Simulation summary

The cell's unreacted Si-H bonds (14, held in place) around the step Cl* + H* → HCl(g) (with both atoms from the first of two neighbouring top atoms that aren't dimerised (SiH-Cl and SiH-H); each site atom also has an outer H) on otherwise hydrogen-saturated 2×1 silicon (001) surface (2.4 nm² cell) was studied in PBEsol Born charges (remark: not checked against measurements; the product may have lower forms; rough, from few k-points), where its post-reaction IR intensity summed over their stretching modes, with the field perpendicular to the surface equals 180 km/mol.